Simulation summary

| formula | space group | case | method | remark | result |
|---|---|---|---|---|---|
| Pd₃Pt₃Si₂ | Pmmm | - | SevenNet-l3i5 (machine-learned potential) | without LO-TO splitting | ω_max(Γ) 235 cm-1 |
| GeSbScTe₄ | Cmme | +1.6% biaxial strain in the (001) plane | DFT-LDA | - | total energy per atom referenced to zero strain 3.812 meV/atom; mean in-plane stress σ_∥ (positive = tensile) 1.175 GPa |
| FeLaO₆SrTi | F4̄3m | - | MACE-MPA-0 (machine-learned potential) | - | volume per atom 12.4 Å³ per atom |
| HfNbGe2Si2 | C2 | -1% uniaxial strain along [010] | DFT (PBE) | - | volume per atom 16.2 Å³ per atom |
| tantalum arsenide (TaAs) | I4₁md | -0.5% biaxial strain in the (001) plane | DFT (PBEsol) | - | lowest zone-centre optic mode frequency (negative when imaginary) 122.7 cm-1 |
| CNZr₃ | R3̄ | +1.6% uniaxial strain along [0001] | r²SCAN+SOC | - | density of electronic states g(E) within roughly 0.2 eV on either side of the Fermi level 0.678 states/eV per atom |
| CMn₂ReSn | P4/mmm | +1% biaxial strain in the (001) plane, other dimensions held | DFT (PBEsol) | - | mean NN distance 2.147 angstrom; smallest first-neighbour distance of manganese 1.969 angstrom; longest Mn–neighbour distance in the first coordination sphere 1.969 angstrom |
| InGaS2 | P-6m2 | on the lattice of InGaSe2 | PBE+D3(BJ) | without LO-TO splitting | ω_max(Γ) 309 cm-1 |